Calculated properties

crystal	space group	system	theory	remark	result
Ca$_{2}$Pd$_{2}$Bi	C2/c	-	r²SCAN+SOC	-	density of states within about 0.2 eV of the Fermi energy 0.409 states/eV per atom
LaRhCuZn	R3m	(11-20) surface, 4.3 Å film	PBEsol	doubtful	density of states within about 0.2 eV of the Fermi energy 0.601 states/eV per atom
Ba2LaAg6	-	(10-10) film, about 7 Å thick ({11-20} on the underlying hexagonal axes), with Cd for the outermost Ag	WC	doubtful	density of states within about 0.2 eV of the Fermi energy 0.939 states/eV per atom
Sc3Au2Ga4	C2/m	(001) surface, 14.6 Å film	r²SCAN+SOC	-	density of states within about 0.2 eV of the Fermi energy 0.427 states/eV per atom
NiAgCu$_{2}$	R$\bar{3}$m	(11$\bar{2}$0)-oriented surface, film thickness 5.2 Å	LDA	-	density of states within about 0.2 eV of the Fermi energy 0.761 states/eV per atom; spin polarisation near the Fermi level -36.57 %; max. atomic spin moment m$_{s}$ 0.374 μB
BaAgSi	-	(11-20) film, about 11 Å thick (on the ordered crystal's own axes), with Zn for the outermost Ag	vdW-DF3-opt1	-	density of states within about 0.2 eV of the Fermi energy 0.579 states/eV per atom
NbSn$_{2}$S$_{6}$	R$\bar{3}$	nanosheet, 1-layer	r2SCAN	-	density of states within about 0.2 eV of the Fermi energy 0.248 states/eV per atom
Mg5La2Y	I4/mmm	(110) surface, 5.2 Å film	HSE06	-	density of states within about 0.2 eV of the Fermi energy 0.624 states/eV per atom